First-principles data

Task: estimate the r²SCAN result for vanadium at a substitutional site in alpha-chromium (substituted fraction x = 1/32).
Answer: a-axis length 2.833 Å, ⟨dNN⟩ (dopant site, 8-fold coordination) 2.472 Å and volumetric strain based on volume per atom 0.432 %

Task: estimate the HSE result for a B-on-Li substitution in ilmenite-type lithium niobate (R-3, rhombohedral) (12.5% B substitution).
Answer: a-axis length 5.186 Å, c lattice constant 14.50 Å, ⟨dNN⟩ (dopant site, 6-fold coordination) 2.165 Å and volumetric strain based on volume per atom 1.009 %

Q: What does r²SCAN give for an I-on-Te substitution in kotulskite (palladium monotelluride) (P6₃/mmc, hexagonal) (substituted fraction x = 1/16)?
A: The a-axis length is 4.187 Å, the c lattice constant is 5.768 Å, the ⟨dNN⟩ (dopant site, 6-fold coordination) is 2.934 Å and the volumetric strain based on volume per atom is 0.767 %.

Task: estimate the r²SCAN result for ZnNb₄Ti₄ (I4/mmm, tetragonal).
Answer: a-axis length 9.444 Å, c lattice constant 3.420 Å, volumetric mass density 6.841 g cm⁻³, ⟨dNN⟩ 2.783 Å and minimum interatomic distance 2.778 Å

Task: estimate the r²SCAN result for Ir substituting for Ta in theta-TaN (P-6m2) (1 in 18).
Answer: a-axis length 2.939 Å, c lattice constant 2.889 Å, ⟨dNN⟩ (dopant site, 6-fold coordination) 2.380 Å and volumetric strain based on volume per atom 0.342 %

Task: estimate the r²SCAN result for NbCuTe2 (P21/m).
Answer: a-axis length 6.784 Å, lattice parameter b 3.855 Å, c lattice constant 7.313 Å, volumetric mass density 7.534 g cm⁻³, ⟨dNN⟩ 2.626 Å and conventional unit cell angle β 108.4 degrees

Q: What does HSE give for a Bi-on-Si substitution in BaSi₂TeO₈ (C2/m, monoclinic) (substituted fraction x = 1/6)?
A: The a-axis length is 8.217 Å, the lattice parameter b is 5.309 Å, the c lattice constant is 8.143 Å, the ⟨dNN⟩ (dopant site, 4-fold coordination) is 2.089 Å and the volumetric strain based on volume per atom is 3.685 %.

Q: What does r²SCAN+D3(BJ) give for a H-on-O substitution in AgNCO (P2₁/m, monoclinic) (substituted fraction x = 1/8)?
A: The a-axis length is 3.530 Å, the lattice parameter b is 5.752 Å, the c lattice constant is 5.811 Å, the mean nearest-neighbor distance dNN of the dopant site is 1.028 Å and the volumetric strain based on volume per atom is -3.042 %.

Experimentally, CuAlTe2 (chalcopyrite, I-42d) has a density of 5.5 g/cm³.
Q: What does r²SCAN give for copper aluminum ditelluride (CuAlTe₂) (Fdd2, orthorhombic)?
A: The a-axis length is 8.546 Å, the lattice parameter b is 8.550 Å, the c lattice constant is 12.00 Å, the volumetric mass density is 5.239 g cm⁻³, the ⟨dNN⟩ is 2.596 Å and the average distance from Al to its 4 nearest neighbors is 2.639 Å.

Task: estimate the r²SCAN result for a vanadium-on-S substitution in MgBaS₂O₈ (R-3, rhombohedral) (25% V substitution).
Answer: a-axis length 4.925 Å, c lattice constant 22.32 Å, ⟨dNN⟩ (dopant site, 4-fold coordination) 1.705 Å and volumetric strain based on volume per atom 2.532 %

Q: What does r²SCAN give for a Se-on-Br substitution in actinium oxybromide (AcOBr) (P4/nmm, tetragonal) (6.25% Se substitution)?
A: The a-axis length is 4.306 Å, the c lattice constant is 7.621 Å, the ⟨dNN⟩ (dopant site, 18-fold coordination) is 3.704 Å and the volumetric strain based on volume per atom is 0.215 %.

Task: estimate the r²SCAN result for Ta substituting for Ti in TiV2MoO6 (R3) (1 in 4) (remark: doubtful).
Answer: a-axis length 5.049 Å, c lattice constant 14.44 Å, ⟨dNN⟩ (dopant site, 6-fold coordination) 2.005 Å and volumetric strain based on volume per atom 1.371 %

Q: What does r²SCAN give for Ag substituting for Mo in MoP2 (Cmc21) (1 in 12)?
A: The a-axis length is 3.165 Å, the lattice parameter b is 11.28 Å, the c lattice constant is 5.035 Å, the ⟨dNN⟩ (dopant site, 7-fold coordination) is 2.609 Å and the volumetric strain based on volume per atom is 1.533 %.

Q: What does r²SCAN give for Mn substituting for Ti in TiCoSi (P-62m) (1 in 9)?
A: The a-axis length is 5.984 Å, the c lattice constant is 3.677 Å, the ⟨dNN⟩ (dopant site, 15-fold coordination) is 2.786 Å and the volumetric strain based on volume per atom is -0.508 %.

Q: What does HSE give for RbAg2Cl3 (Immm)?
A: The a-axis length is 4.302 Å, the lattice parameter b is 5.647 Å, the c lattice constant is 13.72 Å, the volumetric mass density is 4.060 g cm⁻³, the ⟨dNN⟩ is 2.761 Å and the minimum interatomic distance is 2.595 Å.

Task: estimate the r²SCAN result for MgYbGe (Pnma, orthorhombic).
Answer: a-axis length 7.300 Å, lattice parameter b 4.364 Å and c lattice constant 8.397 Å

Task: estimate the GGA-PBEsol result for SrSbH (P1, triclinic).
Answer: a-axis length 5.100 Å, lattice parameter b 5.100 Å, c lattice constant 6.407 Å, volumetric mass density 4.789 g cm⁻³, ⟨dNN⟩ 2.174 Å and average distance from Sr to its 2 nearest neighbors 2.802 Å

Task: estimate the r²SCAN+D3(BJ) result for Bi₃SbSe₃Te₃ (Cm, monoclinic).
Answer: a-axis length 7.345 Å, lattice parameter b 4.241 Å and c lattice constant 20.23 Å

Task: estimate the r²SCAN result for a Sn-on-Ga substitution in GaFeMnMo (F-43m, cubic) (substituted fraction x = 1/8).
Answer: a-axis length 5.845 Å, ⟨dNN⟩ (dopant site, 8-fold coordination) 2.579 Å and volumetric strain based on volume per atom 1.483 %

Task: estimate the r²SCAN result for Ga₂Mg (Fd-3m, cubic).
Answer: a-axis length 7.615 Å

Q: What does r²SCAN give for a Si-on-Al substitution (site 2 of 2) in TiAl₄GeO₁₀ (Amm2, orthorhombic) (12.5% Si substitution)?
A: The a-axis length is 9.598 Å, the lattice parameter b is 3.550 Å, the c lattice constant is 9.343 Å, the ⟨dNN⟩ (dopant site, 6-fold coordination) is 1.821 Å and the volumetric strain based on volume per atom is -0.505 %.

Q: What does r²SCAN give for Al₂Ga₄InAs₇ (R3m, rhombohedral)?
A: The a-axis length is 4.052 Å and the c lattice constant is 69.65 Å.

Task: estimate the r²SCAN result for Al₄InP₅ (I-4m2, tetragonal).
Answer: a-axis length 3.930 Å and c lattice constant 27.84 Å

Task: estimate the r²SCAN result for a Li-on-Cu substitution in Al₃CuPt₄Sr₂ (P-4m2, tetragonal) (substituted fraction x = 1/4).
Answer: a-axis length 4.345 Å, c lattice constant 10.27 Å, ⟨dNN⟩ (dopant site, 4-fold coordination) 2.604 Å and volumetric strain based on volume per atom 0.250 %